Simulation summary

[r2SCAN+rVV10 with HSE06 band edges] Cd3ZnSe4 in P-43m, Zn vacancy, in the growth that favours it most: defect formation energy with EF halfway between the VBM and CBM = 1.68 eV
[r2SCAN+rVV10 with HSE06 band edges] Br2 La1 S2 Sb1 in P2_1/c, no. 14, point defect V(Sb), 4e position (0.23, 0.66, 0.95), grown under conditions most conducive to this defect: defect formation energy with EF halfway between the VBM and CBM = 0.87 eV
[r2SCAN with HSE06 band edges] As4 Ba1 Mg5 in P-3m1, no. 164, point defect As(i), defect formation energy minimized over growth conditions (remark: further charges may be stable): defect formation energy with EF halfway between the VBM and CBM = 1.65 eV
[r2SCAN+rVV10 with HSE06 band edges] Bi1 In1 Te2 in R3m, no. 160, point defect V(In), defect formation energy minimized over growth conditions (remark: The perfect crystal gains by a distortion that a defect or a carrier set off in another calculation, so it is probably unstable at 0 K, and these numbers are for the undistorted form; Its formation energy is below zero at every Fermi level, so either the crystal takes up this defect in bulk, or a competing phase that would limit it isn't listed): defect formation energy with EF halfway between the VBM and CBM = -0.63 eV
[r2SCAN with HSE06 band edges] H3 N1 O6 Sr2 in P-62m, no. 189, point defect Y(Sr), chemical potential limit: equilibrium with host decomposition phases (remark: further charges may be stable): defect formation energy with EF halfway between the VBM and CBM = 0.90 eV
[r2SCAN with HSE06 band edges] Pt1 S1 in P4_2/m, no. 84, point defect F(S), defect formation energy minimized over growth conditions: defect formation energy with EF halfway between the VBM and CBM = 1.07 eV
[r2SCAN+rVV10 with HSE06 band edges] C6H7BrO3 in P2_12_12_1, no. 19, point defect F(O), 4a site (0.18, 0.53, 0.74), in equilibrium with the host's decomposition products (remark: Its formation energy is below zero at every Fermi level, so either the crystal takes up this defect in bulk, or a competing phase that would limit it isn't listed): defect formation energy with EF halfway between the VBM and CBM = -0.32 eV
[r2SCAN+rVV10 with HSE06 band edges] Mg4TeSe3 in R3m, N on Te's site, in the growth that favours it most (remark: further charges may be stable): defect formation energy with EF halfway between the VBM and CBM = 0.80 eV